{"formula": "a free-standing (001) film of 6 cation layers cut from polar orthorhombic (Pca21) ZrO2", "case": "polar axis c, 1×2 cell, with 2 × (OH⁻ added on the positive face and H⁺ added on the negative face), doped with 1 Si for Zr per 53 Å² cell, dopants in the outermost cation layer at the polarization's negative face", "xc": "PBEsol on r²SCAN+rVV10 geometries", "remark": "the same calculation in r2SCAN+rVV10 missed its lab check", "segregation energy, E(Si at this site) − E(Si at slab center) [eV per Si]": -1.902}
{"formula": "polar o-phase (Pca21) Hf₀.₅Zr₀.₅O₂ (001) film with 6 layers of metal ions and vacuum on both sides", "case": "polar axis c, Hf and Zr in alternate planes, 1×2 cell, with 2 × (OH⁻ added on the positive face and H⁺ added on the negative face), doped with 1 Si for Hf per 53 Å² cell, dopants in the outermost cation layer at the polarization's negative face", "xc": "PBEsol on r²SCAN+rVV10 geometries", "remark": "the same calculation in r2SCAN+rVV10 missed its lab check; includes a lasting rearrangement of the host; the doped film is only metastable with the dopants in the middle", "segregation energy, E(Si at this site) − E(Si at slab center) [eV per Si]": -1.982}
{"formula": "vacuum-separated HfO₂ (101) slab containing 6 cation planes and constructed from the tetragonal structure (space group P42/nmc)", "case": "indexed on a 3.6 × 3.6 × 5.2 Å cell, bare, doped with 1 Si for Hf per 45 Å² cell, dopants in the second cation layer", "xc": "PBEsol on r²SCAN+rVV10 geometries", "remark": "the same calculation in r2SCAN+rVV10 missed its lab check", "segregation energy, E(Si at this site) − E(Si at slab center) [eV per Si]": -0.120}